Computed values

We ran HSE06 on cubic NbRh₃ in Pm-3m, cubic and found that its electronic density of states near the Fermi level (within about 0.4 eV) is 0.398 states/eV per atom.
We ran HSE06 on tetragonal LaCoPtAs₂ in I-4m2, tetragonal and found that its electronic density of states near the Fermi level (within about 0.4 eV) is 0.320 states/eV per atom, its electron spin polarization in an energy window around E_F is -1.42 % and its maximum local spin moment is 1.909 μ_B.
When monoclinic Y₆Ge₃SeS₂ in C2/m, monoclinic is calculated with PBEsol, the electronic density of states near the Fermi level (within about 0.4 eV) is 0.305 states/eV per atom, the G_Hill is 43.39 GPa, the Hill Young's modulus E_H is 109.5 GPa, the frequency of the highest optical mode at Γ in the computed cell is 240.9 cm-1, the ΔH_mix relative to Y₂GeSe (R-3m) and Y₂GeS (R-3m) is 3.997 meV per atom and the Poisson's ratio (Hill) is 0.262.
We ran r2SCAN+SOC on trigonal Nb₃AlCN in P-3m1, trigonal and found that its electronic density of states near the Fermi level (within about 0.4 eV) is 0.415 states/eV per atom.
We ran rVV10 on monoclinic GaAl₅N₅As in Cm, monoclinic and found that its electronic density of states near the Fermi level (within about 0.4 eV) is 0.063 states/eV per atom.
We ran vdW-DF3-opt1 on tetragonal Y₄Ti₄SiGe₃ in I4mm, tetragonal and found that its electronic density of states near the Fermi level (within about 0.4 eV) is 1.072 states/eV per atom and its ΔH_mix relative to YTiGe (P4/nmm) and YTiSi (P4/nmm) is -0.193 meV per atom.
When tetragonal Mg₃Cd₃Pt₄Au₂ in I4/mmm, tetragonal is calculated with PBEsol, the electronic density of states near the Fermi level (within about 0.4 eV) is 0.281 states/eV per atom, the G_Hill is 46.98 GPa, the Hill Young's modulus E_H is 126.2 GPa, the frequency of the highest optical mode at Γ in the computed cell is 271.1 cm-1, the Poisson's ratio (Hill) is 0.343 and the longitudinal sound velocity v_l (polycrystalline) is 3.857 km/s.
We ran PBEsol on monoclinic Sc₆Bi₄SeS in C2/m, monoclinic and found that its electronic density of states near the Fermi level (within about 0.4 eV) is 0.460 states/eV per atom, its G_Hill is 38.45 GPa, its Hill Young's modulus E_H is 98.06 GPa, its frequency of the highest optical mode at Γ in the computed cell is 279.5 cm-1, its ΔH_mix relative to Sc₃Bi₂Se (Immm) and Sc₃Bi₂S (Immm) is 0.619 meV per atom and its Poisson's ratio (Hill) is 0.275.
We ran SG4 on tetragonal LaSc₂Ga₃ in P4/mmm, tetragonal and found that its electronic density of states near the Fermi level (within about 0.4 eV) is 0.575 states/eV per atom.
When rhombohedral ZrSc₃Mo₆Cr₂ in R3m, rhombohedral is calculated with revTPSS, the electronic density of states near the Fermi level (within about 0.4 eV) is 1.012 states/eV per atom.
We ran r2SCAN+rVV10 on tetragonal Sc₂MnAgC in P4/mmm, tetragonal and found that its electronic density of states near the Fermi level (within about 0.4 eV) is 0.473 states/eV per atom and its maximum local spin moment is 3.076 μ_B.
We ran HSE06 on orthorhombic TaNiGe in Pnma, orthorhombic and found that its electronic density of states near the Fermi level (within about 0.4 eV) is 0.356 states/eV per atom.
We ran AM05 on orthorhombic TaCoNi₂ in Fmmm, orthorhombic and found that its electronic density of states near the Fermi level (within about 0.4 eV) is 1.109 states/eV per atom.
When tetragonal CoRu₂Cu in P4/mmm, tetragonal is calculated with LDA, the electronic density of states near the Fermi level (within about 0.4 eV) is 1.324 states/eV per atom, the electron spin polarization in an energy window around E_F is -6.84 % and the maximum local spin moment is 0.627 μ_B.
We ran vdW-DF3-opt2 on Ta2Nb3VAsP5 in Cm and found that its electronic density of states near the Fermi level (within about 0.4 eV) is 0.303 states/eV per atom.
We ran HSE06 on orthorhombic BaCdCu₂Zn in F222, orthorhombic and found that its electronic density of states near the Fermi level (within about 0.4 eV) is 0.441 states/eV per atom.
When Fe3Pt2Ni in P4/mmm is calculated with r2SCAN, the electronic density of states near the Fermi level (within about 0.4 eV) is 0.668 states/eV per atom, the electron spin polarization in an energy window around E_F is -58.65 %, the frequency of the highest optical mode at Γ in the computed cell is 270.1 cm-1 and the maximum local spin moment is 3.242 μ_B.
When Ge2MoSiO6 in R3 is calculated with r2SCAN+rVV10 (remark: doubtful: the cells may be in different spin or electronic states, so their differences needn't come from the stated change), the electronic density of states near the Fermi level (within about 0.4 eV) is 0.246 states/eV per atom and the frequency of the highest optical mode at Γ in the computed cell is 677.4 cm-1.
We ran r2SCAN on trigonal Mo₂Pt₂Se₇Te in P3m1, trigonal (fixed Zr₂Pt₂Se₇Te cell) and found that its electronic density of states near the Fermi level (within about 0.4 eV) is 0.365 states/eV per atom, its electron spin polarization in an energy window around E_F is 78.83 % and its maximum local spin moment is 2.165 μ_B.
We ran LDA on 4Hb-TaS₂ (biaxially strained by -2.25% in the (11-20) plane) and found that its electronic density of states near the Fermi level (within about 0.4 eV) is 0.515 states/eV per atom.
When orthorhombic MgWRh₂ in Cmmm, orthorhombic is calculated with PBEsol, the electronic density of states near the Fermi level (within about 0.4 eV) is 0.595 states/eV per atom.
When orthorhombic TiZr₂N in Immm, orthorhombic is calculated with HSE06, the electronic density of states near the Fermi level (within about 0.4 eV) is 0.441 states/eV per atom and the frequency of the highest optical mode at Γ in the computed cell is 633.1 cm-1.
We ran r2SCAN+rVV10 on trigonal VTaNbC₃ in P-3m1, trigonal (fixed TiTaNbC₃ cell) and found that its electronic density of states near the Fermi level (within about 0.4 eV) is 0.425 states/eV per atom.
When orthorhombic Rh₂Ni₂MgIn₃ in Fmmm, orthorhombic is calculated with PBEsol, the electronic density of states near the Fermi level (within about 0.4 eV) is 0.532 states/eV per atom, the frequency of the highest optical mode at Γ in the computed cell is 298.0 cm-1 and the ΔH_mix relative to RhNiMg₂ (P4/mmm) and RhNiIn₂ (P4/mmm) is -50.57 meV per atom.